Computed values

free-standing (001) slab of monoclinic (P21/c) HfO2 with 6 cation layers, with 4 H2O taken up on each face per 26 Å² cell
functional: one-shot HSE06 on r2SCAN+rVV10 orbitals and geometries
remark: the same calculation in r2SCAN+rVV10 missed its lab check
surface energy γ (mean of both faces, relative to the crystal and free H2O at 0 K): -0.66 J/m^2
adsorption energy per H2O relative to the bare film (negative if favorable): -0.938 eV

tetragonal VAl3 [#139], (211) face, outer planes as cut: V/Al/Al/Al at depths of 0.0/0.4/0.8/1.2 Å, axes: 3.8 × 3.8 × 8.3 Å
functional: RPBE//rev-vdW-DF2
remark: not checked against measurements
surface energy γ (at mid-range chemical potentials): 2.05 J/m^2

a free-standing (201) film of 8 cation layers cut from antipolar orthorhombic (Pbca) ZrO2, indexed on a 10.1 × 5.3 × 5.1 Å cell, bare
functional: LDA on r2SCAN+rVV10 geometries
remark: not checked against measurements
surface energy γ (mean of both faces): 1.69 J/m^2
energy difference E − Em (m: bulk monoclinic P21/c phase): 521.5 meV per cation
E_rel of the parent crystal (reference: bulk monoclinic P21/c): 26.4 meV per cation
size of the vacuum-level shift from one face to the other: 0.00 eV

freestanding (001)-oriented rutile TiO2 (P42/mnm) film 10 cation layers thick, 2×2 cell, with 8 H2O taken up on each face per 84 Å² cell
functional: PBEsol on r2SCAN+rVV10 geometries
remark: the same calculation in r2SCAN+rVV10 missed its lab check
surface energy γ (mean of both faces, relative to the crystal and free H2O at 0 K): -0.37 J/m^2
adsorption energy per H2O relative to the bare film (negative if favorable): -1.104 eV